* Hf$_2$TiCrN$_4$ (No. 65): PBEsol magnetic moment 0.18 μB per atom
* SrAu$_3$Ga (No. 107): WC cell volume per atom 21.4 A^3/atom
* rock-salt ScN (Fm-3m), +1.5% biaxial strain in the (110) plane, other dimensions held: LDA density of states within about 0.2 eV of the Fermi energy 0.031 states/eV per atom, strain energy per atom 8.321 meV/atom, average of the two in-plane principal stresses (tension taken as positive) 8.053 GPa
* Ag$_2$CeN$_2$ (No. 164), +2.4% biaxial strain in the (0001) plane: HSE06 calculated energy band gap 0.80 eV
* U$_2$Ni$_3$Al (No. 194), +0.8% uniaxial strain along [11-20]: PBEsol mean strain normal to the load axis -0.243 %
* Ti$_3$Mo$_3$CN$_5$ (No. 156): r2SCAN cell volume per atom 9.9 A^3/atom
* Pb$_4$STe$_3$ (No. 166), -1.5% biaxial strain in the (0001) plane: PET-MAD-S 1.6 (machine-learned potential) strain energy per atom 2.526 meV/atom, average of the two in-plane principal stresses (tension taken as positive) -0.822 GPa
* CaAuCd3 (I4mm): HSE12+SOC density of states within about 0.2 eV of the Fermi energy 0.416 states/eV per atom
* Cs$_6$AgAuO$_2$ (No. 187): HSE06 a 8.218 Å, lattice constant c 7.245 Å, ρ 4.445 g/cm³, mean nearest-neighbour (NN) spacing 3.083 Å
* CaPtN (No. 131), on the lattice of BaPtN: AM05 density of states within about 0.2 eV of the Fermi energy 0.315 states/eV per atom
* Mo$_5$Cr (No. 12): SCAN calculated energy band gap 0.00 eV
* C$_7$H$_9$NO$_6$S (No. 2): r2SCAN+D3(BJ) maximum first-shell S–neighbour separation r$_{max}$ 1.575 Å
* TaTi$_2$ (No. 227): PBEsol+DMFT largest local d moment surviving at long times in the paramagnet 0.319 Bohr magnetons, max. d-shell μ$_{inst}$ 1.665 Bohr magnetons, mass enhancement factor 1.195
* MgZn$_3$STe$_3$ (No. 160): PBEsol formation enthalpy -0.53 eV atom⁻¹
* Sr$_2$ZrTaO$_6$ (No. 225), -0.5% uniaxial strain along [110]: r2SCAN cell volume per atom 13.7 A^3/atom
* ZrPt$_2$S$_3$Se$_3$ (No. 156): LDA (remark: doubtful: it includes the strain energy of another functional's geometry) formation enthalpy -0.77 eV atom⁻¹